Task: estimate the ωB97M-V//ωB97X-D3(BJ) result for gaseous AuMe(C2H4) (name: (ethylene)(methyl)gold) (remark: not checked against measurements).
Answer: vertical ionization energy 8.68 eV, adiabatic ionization energy 8.48 eV, adiabatic electron affinity 0.08 eV and anion vertical detachment energy 1.30 eV

Q: What does r2SCAN+rVV10 give for rutile TiO2 codoped with 1 Al_Ti and 1 F_O per 8 f.u. (lowest-energy arrangement considered, +2% biaxial epitaxial strain, (001) film, space group Cm, No. 8) (remark: not checked against measurements)?
A: The share of O in the valence band edge is 0.94, the share of Ti in the valence band edge is 0.05, the share of Ti in the conduction band edge is 0.93 and the share of O in the conduction band edge is 0.07.

Task: estimate the r2SCAN+rVV10 result for the reaction C3H8(g) → CH(CH3)2* + H* (dissociative adsorption; CH(CH3)2 goes to the Al rest atom and H to the Al adatom) at an adatom and the nearest rest atom (bare Al and bare Al) on AlN(0001)-(2×2)-Al_ad, clean surface (cell cross-section 1.00 nm² parallel to the surface) (remark: not checked against measurements).
Answer: adsorption energy before reaction (negative if bound) -0.30 eV, reaction energy (from the separated reactants to the product) -0.51 eV and reaction energy (from the separated reactants to the product, at the best site found) -0.78 eV

Q: What does DFT-r2SCAN give for an In atom (bonded to 5 O; 3.73 Å from the defect) at an O vacancy holding one H (charge +1; as H on metal; the missing O was bonded to 2 Ga and 1 Zn; nearest metals Ga at 1.8 Å, Ga at 2.1 Å, Zn at 2.7 Å, In at 3.6 Å and In at 3.9 Å) in amorphous InGaZnO4 with a low mass density of 5.24 g cm⁻³ (remark: such values missed their lab check, which had only other elements; a learned potential made the glass)?
A: The quadrupole coupling C_Q of ¹¹⁵In is 196 MHz and the field-gradient asymmetry η is 0.89.

Q: What does HSE06 + Boltzmann transport with a constant mean free path give for cubic LuCu5 intermetallic (F-43m, no. 216) (relaxed using the r2SCAN functional) (remark: the same calculation in r2SCAN missed its lab check)?
A: The ordinary weak-field Hall coefficient at 295 K (negative if electron-like) is 0.783 ×10⁻¹⁰ m³/C.

Q: What does transition-state theory on r2SCAN+rVV10 give for the reaction MoCl5 → MoCl4* + Cl* at a full inhibitor layer of 1-hexyne (bound by BuCCH → C6H9* + ½ H2; 5.4 per nm²), less one molecule per cell, on clean W(110) surface (cell footprint 1.48 nm², gas pressure set to 10 Pa) (remark: not checked against measurements; an unconfirmed saddle; other bonds change too; the inhibitors move aside, over an unknown barrier; the top may be a constrained point on the way into the layer; with estimated vibrations)?
A: The log10 of the reverse rate constant in s⁻¹ (400 °C) is 11.2.

Q: What does scalar-relativistic r2SCAN give for an isolated pair of neutral Si and I atoms (lowest electronic state found, spin-unrestricted)?
A: The expectation value of S² (2 Å apart) is 0.76 and the expectation value of S² (2.2 Å apart) is 0.76.

Q: What does ωB97M-V//r2SCAN+rVV10 give for the reaction Ru(tmm)(CO)3 → Ru(tmm)(CO)2* + CO (Ru(tmm)(CO)3 = tricarbonyl(trimethylenemethane)ruthenium) at a full inhibitor layer of bis(dimethylamino)dimethylsilane (bound by SiMe2(NMe2)2 + H* → SiC4H12N* + C2H7N; 2.3 per nm²), less one molecule per cell, on hydroxylated m-ZrO2(-111) with 4.5 bridging OH/nm² (cell footprint 1.33 nm²) (remark: not checked against measurements)?
A: The reaction energy (from the separated reactants to the adsorbed products) is -0.24 eV and the reaction energy (from the separated reactants to the separated products) is -0.10 eV.

Q: What does ωB97M-V//ωB97X-D3(BJ) give for the gas-phase dissociative electron attachment e⁻ + Hdmpd → CH3C(CH)CH3⁻ + CH3CCH2 (parent molecule: 2,4-dimethyl-1,3-pentadiene) (remark: not checked against measurements)?
A: The thermochemical threshold energy at 0 K is 3.96 eV.

Q: What does RPBE//rev-vdW-DF2 give for cyclopentadienyl formation on Ru(10-15) via cyclo[CH(O)CHCHCHCH]* → C5H5* + O*?
A: The activation barrier from the adsorbed reactant is 0.41 eV.

Q: What does r2SCAN+rVV10 give for an individual Ti atom on the (111) surface of Ni (remark: this method missed its lab check on barriers)?
A: The hopping diffusion barrier in the easiest direction is 0.117 eV.

Task: estimate the r2SCAN+rVV10 on r2SCAN geometries result for interstitially incorporated Mo in amorphous Nb2O5 (total charge +2, E_F halfway between the band edges, sample mean over cells with the metal at each cell's lowest-energy site) (remark: not checked against measurements; a learned potential made the glass).
Answer: solution energy (against bulk Mo) -1.75 eV and solution energy (against a free Mo atom) -7.74 eV

Task: estimate the DFT-r2SCAN result for Si at the Σ5 (210)[001] symmetric tilt grain boundary of Cu (fcc) (1.17 solutes per nm² of boundary) (remark: this method missed its lab check).
Answer: segregation energy from its most stable site in bulk Cu (negative if bound) (most stable site) -0.38 eV

Q: What does optB88-vdW//r2SCAN+rVV10 give for H2O adsorbed on a full inhibitor layer of acetic acid (bound by AcOH + OH* → C2H3O2* + H2O; 5.7 per nm²) on wurtzite CoO(0001) with 5.7 bridging OH per nm² (a model of cobalt's native oxide) (1.40 nm² cell) (remark: r2SCAN+rVV10 missed its lab check on layers' densities and losses; this method nearly closes the oxide's gap)?
A: The molecular adsorption energy (negative if bound) is -0.62 eV.

Task: estimate the HSE06-D3//r2SCAN+rVV10 result for Cr(CO)6 adsorbed on fluorinated monoclinic HfO2(-111), with 18.3 F per nm² (coverage 0.76 per nm², intact) (remark: not checked against measurements; the surface is metastable, as it has a lower form; a bond of the surface opens).
Answer: adsorption energy (negative if bound) -0.76 eV

Q: What does HSE06-D3(BJ)//r2SCAN+rVV10 give for the reaction N-Hf(NH2)(NEtMe)2* + NH3 → N-Hf(NH2)2(NEtMe)* + HNEtMe (co-reactant's ligand exchange; following N-H* + Hf(NEtMe)4 → N-Hf(NEtMe)3* + HNEtMe and then N-Hf(NEtMe)3* + NH3 → N-Hf(NH2)(NEtMe)2* + HNEtMe; the grafted Hf is bonded to one NH and one NH2 of the surface) on β-Si3N4(0001) surface with 6.0 NH2/nm² and 6.0 NH/nm² (cell cross-section 1.50 nm² parallel to the surface) (remark: r2SCAN+rVV10 missed its lab check on barriers)?
A: The activation barrier (from the adsorbed state) is 0.88 eV, the transition-state energy (relative to the separated reactants) is 0.28 eV, the reverse barrier (from the adsorbed products) is 0.41 eV and the overall barrier (largest rise from any state to a later one, desorption included) is 0.96 eV.

Task: estimate the ωB97M-V//ωB97X-D3(BJ) result for the gas-phase dissociative ionization e⁻ + AsH2(NCO) → AsH2⁺ + NCO + 2 e⁻ (remark: not checked against measurements).
Answer: thermochemical threshold energy at 0 K 12.45 eV

Q: What does transition-state theory on rev-vdW-DF2//r2SCAN+rVV10 give for the etch step Cl(g) → Cl (on the site's own Si), with the surface's Si-Si and Si-Si (the named bond) parted (the first reaction of Cl• near the Si-Si back bond of (*Si)2SiCl2; once the site has reacted with 1 Cl2) on Si(111), with one Cl on each top Si atom (1.15 nm² cell) (remark: r2SCAN+rVV10 missed its lab check on barriers; an adsorbed atom starts beneath the surface; another bond may react more easily; includes the strain of a crowded layer; semilocal DFT tends to lower or remove radicals' barriers)?
A: The log10 of the rate constant of crossing the barrier in s⁻¹ (from the adsorbed state, 25 °C) is 9.3, the log10 of the rate constant of crossing the barrier in s⁻¹ (from the adsorbed state, 250 °C) is 10.5 and the log10 of the rate constant of crossing the barrier in s⁻¹ (from the adsorbed state, 600 °C) is 11.2.

Task: estimate the ωB97X-D3(BJ) result for gaseous ZrClBr3 (name: tribromochlorozirconium).
Answer: zero-point energy 0.109 eV, lowest harmonic wavenumber 65 cm-1 and highest harmonic wavenumber 434 cm-1

Task: estimate the r2SCAN+rVV10 result for initially bare rutile TiO2(110), after replacing 7.8 O per nm² by 2 F each (1.15 nm² cell) (remark: a rebuilt layer, which a real surface needn't reach; from a provisional projection; sensitive to the slab's thickness).
Answer: mean ICOHP of the intact back bonds to O before the modification (lifted surface Ti bonded to 4 F of the added atoms) -6.06 eV and mean ICOHP of the intact back bonds to O after the modification (lifted surface Ti bonded to 4 F of the added atoms) -5.72 eV

Q: What does r2SCAN+rVV10//rev-vdW-DF2 give for the dissociation of adsorbed MoOF4 into adsorbed MoF4 and O on O-precovered Mo(110) (8.0 O atoms per nm²) (1.12 nm² of surface per periodic cell) (remark: the same calculation in rev-vdW-DF2 missed its lab check on clean surfaces' barriers; the layer rearranges into a higher form than its reference, and a lower one may exist)?
A: The activation barrier from the adsorbed reactant is 0.04 eV, the reverse activation barrier from the separately adsorbed products is 0.76 eV, the energy of the transition state relative to the gas-phase reactant is -2.82 eV and the energy of the transition state less that on the clean surface, both relative to the gas is 1.25 eV.

Task: estimate the DFT-PBEsol result for wurtzite AlN co-doped with Zn (16.7% of cation sites) and Ti (16.7% of cation sites) ((0001) film, -3% epitaxial strain, one Al32Zn8Ti8N48 SQS supercell, single-domain state) (remark: not checked against measurements).
Answer: piezoelectric constant e33 0.92 C/m², piezoelectric constant e31 -0.73 C/m², piezoelectric constant e15 -0.46 C/m² and piezoelectric constant e31,f of a clamped film -1.07 C/m²

Q: What does r2SCAN ΔSCF on r2SCAN+rVV10 geometries give for a surface Mg atom (bonded to 5 O, and to Cl of the adsorbate; 0.1 Å above the adsorbate-free surface's top heavy atom; one of 3 alike) beside intact adsorbed Si2Cl6 on bare MgO(100) (coverage 0.71 per nm²) (remark: its lab check passed, but had no case like this; a bond of the surface opens)?
A: The core-level Mg 2p3/2 binding-energy shift (relative to the substrate's own line) is 0.77 eV, the initial-state part of the Mg 2p3/2 shift (relative to the substrate's own line) is 0.65 eV and the final-state (screening) part of the Mg 2p3/2 shift (relative to the substrate's own line) is 0.12 eV.

Q: What does LAK + Boltzmann transport with a constant relaxation time give for rock-salt YAs (Fm-3m) (r2SCAN structure) (remark: the same calculation in r2SCAN missed its lab check on Hall coefficients for a constant mean free path; the mean Hall coefficient's sign depends on the scattering that is assumed)?
A: The ordinary weak-field Hall coefficient at 295 K (negative if electron-like) is -12.1 ×10⁻¹⁰ m³/C.

Q: What does B2GP-PLYP-D3(BJ)//ωB97X-D3(BJ) give for the dissociative (e,2e) reaction of gas-phase RhI3 leading to atomic I and rearranged RhI2⁺ (remark: not checked against measurements; includes a large, rough spin-orbit shift; a ground state's spin is unsure)?
A: The thermochemical threshold energy at 0 K is 10.87 eV.

Task: estimate the rev-vdW-DF2//r2SCAN+rVV10 result for pyridine adsorbed on hydroxylated rutile SnO2(110), with 4.7 terminal OH and 4.7 bridging OH per nm² (not dissociated, surface concentration 0.78E14 cm-2) (remark: not checked against measurements; depends on the slab's thickness).
Answer: adsorption energy (negative if bound) -0.68 eV

Task: estimate the r2SCAN+rVV10 result for perovskite SrHfO3 with 2 La for Sr and 1 Sr vacancy in 8 formula units (lowest arrangement found, stress-free, space group Pm) (remark: not checked against measurements).
Answer: share of O in the valence band edge 0.95, share of Hf in the conduction band edge 0.71, share of La in the conduction band edge 0.17, share of O in the conduction band edge 0.06 and share of Sr in the conduction band edge 0.06

Task: estimate the r2SCAN+rVV10 result for a shorted capacitor of tetragonal (P4mm) PbTiO3 (001) between Pt(001) electrodes (25 cation planes thick, ending in PbO, fcc Pt strained to fit the film, abrupt single-domain model) (remark: this method missed its lab check; includes any change in the interface's bonding).
Answer: change in the electron barrier on polarization switching (pointing away from the electrode minus toward it) 0.35 eV, change in the electron barrier on polarization switching (pointing away from the electrode minus toward it, scaled to a thick film) 0.36 eV and effective screening length 0.017 Å

Q: What does r2SCAN ΔSCF on r2SCAN+rVV10 geometries give for an I atom (in HISi; bonded to Si, and to Ir of the surface) of reacted SiH2I2 (split into HISi (on Ir and O), OH (with O from the slab, with no bond to the surface) and I (on Ir)) on (2×2) phase of fcc-site O on Ir(111) at 1/4 ML coverage (adsorbate coverage of 0.98 per nm²) (remark: its lab check passed, but had no case like this; other products may be lower)?
A: The core-level I 3d5/2 binding energy (from the Fermi level, calibrated to one measured line) is 619.36 eV.

Q: What does r2SCAN + Landauer transport give for the Σ57 (227)[1-10] symmetric tilt grain boundary in CsCl-type RuAl (remark: this method missed its lab check on pure metals' clean boundaries)?
A: The specific resistance is 0.908 fΩ m², the mean electron reflection probability is 54.6 % and the Landauer conductance per area is 0.6013 ×10¹⁵ S/m².

Q: What does r2SCAN+rVV10 give for one H2 molecule in amorphous hydrogenated silicon carbonitride (a-SiCN:H) containing 39 at.% hydrogen (Si36N22C28H54 model) (lowest-energy interstitial site of one cell, centre 2.2 Å from the nearest pristine host atom, shortest nonbonded contact H···H 2.17 Å) (remark: not checked against measurements; the glass is a bond-switching model)?
A: The solution energy (from the free gas, negative if bound) is -0.12 eV and the zero-point correction to the solution energy is 0.07 eV.

Task: estimate the HSE06 + transition-state theory with a kT/h prefactor result for a Si dangling bond (backed by three Si) near the interface of HfO2/SiO2 on Si(001) (0.6 Å into the Si from interface 4, the lower (001) face of Si against SiO2, total charge 0, reaction: Si-H → bare Si + H on a nearby anion) (remark: one path at one site in one model; this method missed its lab check).
Answer: log10 of the zero-point-corrected forward rate per second (at 125 °C) -16.0 and log10 of the zero-point-corrected forward rate per second (at 400 °C) -4.0